Simulation summary

an α-molybdenum disilicide(110) slab (11.3 Å film) was studied in DFT (PBEsol), where its D(E_F) equals 0.339 states/eV per atom.

The (100) surface of γ-TiCu in P4/nmm (9.2 Å film) was studied in DFT (PBE), where its D(E_F) equals 0.775 states/eV per atom.

Within r2SCAN+rVV10, an atomically thin sheet of FeMnP2Te6 in R3, #146 (2 layers) (remark: doubtful) is found to have a D(E_F) of 0.336 states/eV per atom, a spin polarization near the Fermi level of 17.02 % and a highest spin moment of any atom of 3.753 μ_B.

Within AM05, Ag2Pd in Immm, #71 is found to have a D(E_F) of 0.306 states/eV per atom and a ⟨v_F⟩ of 9.809 10⁵ m/s.